[r²SCAN+rVV10//rev-vdW-DF2] SiBrCH₃* → SiCH₃* + Br* on Si-terminated TiSi(210) (b < c < a) (remark: not checked against measurements): ΔE of reaction with adsorbates at infinite separation = 0.19 eV
[ωB97X-D3(BJ)] gaseous IrH(MeCp)(CH3): μ = 3.27 D
[LAK on r²SCAN geometries] amorphous 1:1:2 indium-gallium-zinc oxide, Zn atom (neighbours O at 1.87, 1.88 and 2.06 Å; nearest metal In at 2.81 Å; 2.02 Å from the defect) at an O vacancy (charge +1; the missing O was bonded to 3 In and 1 Zn; nearest metals In at 2.0 Å, Zn at 2.0 Å, In at 2.4 Å, In at 2.8 Å and Zn at 3.7 Å) (remark: a learned potential made the glass; this form is never the stable one in HSE06): local s spin magnetization inside the PAW sphere = 0.021 electrons, atomic p spin population (PAW sphere) = 0.038 electrons, d-projected spin population within the atomic PAW sphere = 0.015 electrons
[r²SCAN+rVV10] tetragonal (P42/nmc) phase of HfO₂ doped with Al on 6.25% of cation sites, with 1.56% of the O sites vacant for charge compensation, on a (111) polar-phase template at +2% epitaxial strain, in its own energetically favored orientation, one Hf₃₀Al₂O₆₃ quasirandom configuration (remark: the tetragonal cell is distorted, and is tetragonal only on average): V per cation = 33.54 Å3, average in-plane normal stress, (σ_1 + σ_2)/2, tension positive = 4.3 GPa
[harmonic transition-state theory on RPBE//rev-vdW-DF2] the reaction N2H4* → 2 NH2* on Ir(111) precovered with 13.6 F per nm², 1.03 nm² cell (remark: any barrier to entering the layer is left out; no saddle, and the path may rise further): log10 of the reactive sticking probability at 300 °C, assuming no blocking by the layer = 0.0
[HSE06 on r²SCAN geometries] amorphous InGaZnO4 of low density (5.53 g/cm³), Zn atom (bonded to 4 O; 2.90 Å from the defect) at interstitial H (charge +1; as a hydroxyl; nearest metals Zn at 2.5 Å, Ga at 2.7 Å, In at 2.8 Å, Zn at 2.9 Å and Zn at 3.0 Å) (remark: such values missed their lab check; a learned potential made the glass): nuclear quadrupole coupling constant C_Q of ⁶⁷Zn = 31.3 MHz
[ωB97M-V//ωB97X-D3(BJ)] Mo(OH)₃⁺ → Mo(OH)₂⁺ + OH (gas phase) (remark: not checked against measurements; a ground state's spin is unsure): dissociation energy D_0 = 3.99 eV
[ωB97M-V without VV10//ωB97X-D3(BJ)] gaseous GeFBr, name: bromofluorogermylene: dipole moment μ = 2.43 D
[PBE0-D3(BJ)//ωB97X-D3(BJ)] the gas-phase dissociation HNMe2 → NHMe + CH3, parent molecule: dimethylamine (remark: not checked against measurements): BDE at 0 K = 3.33 eV
[r2SCAN] rhombohedral MoAl₅ (R3̄c), Alᵢ (remark: this method missed its lab check on diffusion in compounds; a lower path may exist): c-axis migration barrier = 0.52 eV, activation energy for diffusion along c (formation + migration), stoichiometric crystal at 300 °C = 5.16 eV
[PBE0-D3(BJ)/SMD//B3LYP-D4] the aqueous cleavage of the Ge-F bond of Ge(OH)3-F by water, 3 further explicit waters, in pure water, associative path (remark: this method missed its lab check): free energy of the pre-reaction complex with respect to the isolated reactants at 25 °C = 6.7 kJ mol⁻¹, ΔG_TS1 relative to the sum of the isolated reactants (Ge–O bond making, T = 25 °C) = 20.9 kJ mol⁻¹, Gibbs energy change from the separated reactants to the first intermediate (adduct) at 25 °C = 3.1 kJ mol⁻¹, relative free energy at 25 °C of the adduct formed as the second intermediate, with the sum of the isolated reactants set to zero = 14.2 kJ mol⁻¹, Gibbs free energy change from the isolated reactants to transition state 3 (germanium–fluorine bond scission) at 25 °C = 36.9 kJ mol⁻¹, G(product complex) − G(separated reactants) at 25 °C = 13.1 kJ mol⁻¹
[PBE0-D3(BJ)//ωB97X-D3(BJ)] gaseous HfCl3(NCO), name: trichloro(isocyanato)hafnium (remark: not checked against measurements): IP_vert = 11.12 eV, adiabatic ionisation energy = 10.96 eV, vertical electron affinity EA_v = 0.63 eV, adiabatic EA = 1.15 eV, vertical electron detachment energy of the anion = 2.40 eV
[B2GP-PLYP-D3(BJ)//ωB97X-D3(BJ)] gas-phase dissociative electron attachment e⁻ + MoO2Cl(OMe) → MoOCl(OMe)⁻ + O (remark: not checked against measurements): thermodynamic energy threshold E_thr at 0 K = 5.17 eV
[transition-state theory on rev-vdW-DF2//r²SCAN+rVV10] methyl-functionalized amorphous SiO₂ (model of SiOCH) with 2.8 Si-CH₃/nm² and 1.4 OH/nm², reaction O-H* + AlH3(NMe3) → O-AlH2(NMe3)* + H2 (AlH3(NMe3) = trihydrido(trimethylamine)aluminium), 1.45 nm² surface unit cell, gas-phase pressure of 10 Pa (remark: this method missed its lab check on sticking probabilities; one patch of a glass that a learned potential made; the slab may have a lower form): Arrhenius activation energy for reaction from the adsorbed state (250 °C) = 0.43 eV, log10 of the rate constant from the adsorbed state in s⁻¹ at 250 °C = 7.6, log10 k_r (reverse reaction, k_r in s⁻¹) at 250 °C = -6.2, lg of the reactive collision probability at the surface at 250 °C = -2.8
[r²SCAN+rVV10] T-phase (P42/nmc) Hf₀.₅Zr₀.₅O₂ (112) film with 8 layers of metal ions and vacuum on both sides, Miller indices referred to a 3.6 × 3.6 × 5.2 Å cell, alternating Hf and Zr planes, 3 O each replaced by 2 F per surface per 37 Å² cell (remark: not checked against measurements; the film left that phase as it relaxed, and what it became depends on the search): ⟨q_Bader⟩ of cations in cation layer 1 (surface layer = 1, average of both faces) = 2.74 e, ⟨q_Bader⟩ of cations in cation layer 2 (surface layer = 1, average of both faces) = 2.70 e, ⟨q_Bader⟩ of cations in cation layer 3 (surface layer = 1, average of both faces) = 2.70 e, ⟨q_Bader⟩ of cations in cation layer 4 (surface layer = 1, average of both faces) = 2.66 e
[r2SCAN] hexagonal GaN (gallium(III) nitride) (P6₃mc), (112̄0) IDB*: expansion normal to the fault plane = 0.053 Å
[HSE06] O vacancy defect near the interface of an amorphous Al₂O₃ film with a β-Ga₂O₃(2̄01) substrate, z = 1.9 Å into a-Al₂O₃ (z = 0 at interface 2), bonding neighbors: 3 Al (remark: one site in one model): net spin moment, q = +2 = 0.00 μ_B, smallest Al-Al interatomic distance across the vacant site (charge state +2) = 3.07 Å
[r²SCAN + T-matrix and Boltzmann transport] zinc-blende GaP (F-43m), Hf on Ga's site, charge +1, no free-carrier scattering, 1e20 defects/cm³ (remark: this method missed its lab check on dopants that give free carriers; the defect's scattering is probably a little low): lattice thermal conductivity κ_L at 200 K = 43.9 W/(m K), lattice thermal conductivity κ_L at 400 K = 24.7 W/(m K), lattice thermal conductivity κ_L at 600 K = 17.8 W/(m K)
[r²SCAN ΔSCF] amorphous Al2O3 between TaN(001) electrodes with 4.8 more O per nm², Al atom (bonded to 4 O at 1.74 to 1.82 Å; 3.0 Å into the amorphous Al2O3 from the electrode's outer plane) in a stack (remark: atoms' shifts narrowly missed their lab check; one small model of the interface; the stack has a lower, rebuilt form; the shift's zero is unsure by a few tenths of an eV; the frozen core made Al's shifts 12% off in test molecules): core-level shift (CLS) of Al 2p from its mean binding energy in amorphous Al₂O₃ between 3 and 5.5 Å from the metal = 0.17 eV
[RPBE//rev-vdW-DF2] elementary step Al(N(CH₃)₂)3Br* → Al(N(CH₃)₂)2Br* + N(CH₃)₂* over the Al–Sc-terminated (111) surface of Al₃Sc (remark: this method puts whole depositions too far uphill): ΔE of reaction with adsorbates at infinite separation = -0.32 eV
[HSE06] cubic Y2O3 (Ia-3), Si on Y's site next to a vacancy of Y, in the lowest form on its migration path (remark: a rival form or path lies close; not checked against measurements): minimum eigenvalue of the elastic dipole tensor P(q = -2), electron chemical potential at the VBM (positive for a defect that expands the host) = -11.6 eV, middle of the three eigenvalues of the elastic dipole P, charge state q = -2, Fermi level pinned at the VBM, P > 0 for expansion = 2.8 eV, maximum principal elastic dipole, charge -2, E_F − E_VBM = 0 (positive for expansion) = 16.4 eV
[rev-vdW-DF2//r²SCAN+rVV10] AlCl₃ adsorbed at the bare (001) face of monoclinic ZrO₂, coverage 0.93 per nm², reacted: split into AlCl2 (on O and Zr) and Cl (on Zr), 1 Al-Cl bond opened (remark: not checked against measurements; counts from the monomer, though the vapour can be largely dimers; the surface is metastable, as it has a lower form; other products may be lower): adsorption energy of the reacted state relative to the gas-phase molecule (negative if exothermic) = -4.37 eV
[r²SCAN ΔSCF on r²SCAN+rVV10 geometries] clean Rh(111), C atom (bonded to 3 H and O) of intact adsorbed SiMe3(OMe), adsorption density 1.01 nm⁻² (remark: not checked against measurements): core-level C 1s binding-energy shift (relative to C bonded to 3 H and O in gaseous SiMe3(OMe), after adding the adsorbate-free surface's work function) = -1.02 eV, initial-state part of the C 1s shift (relative to C bonded to 3 H and O in gaseous SiMe3(OMe), after adding the adsorbate-free surface's work function) = 1.51 eV, final-state (screening) part of the C 1s shift (relative to C bonded to 3 H and O in gaseous SiMe3(OMe), after adding the adsorbate-free surface's work function) = -2.53 eV
[r²SCAN+rVV10] ZrO₂ in the antipolar Pbca structure with a cation-site Ce doping level of 6.25%, on a (001) polar-phase template at -3% epitaxial strain, in its own energetically favored orientation, one Zr₃₀Ce₂O₆₄ quasirandom configuration: effective coordination of Ce atoms = 6.8, mean interatomic distance from Ce to its bonded neighbors = 2.257 Å, effective coordination of Zr atoms = 6.8, mean interatomic distance from Zr to its bonded neighbors = 2.145 Å, effective coordination of O atoms = 3.4, mean interatomic distance from O to its bonded neighbors = 2.148 Å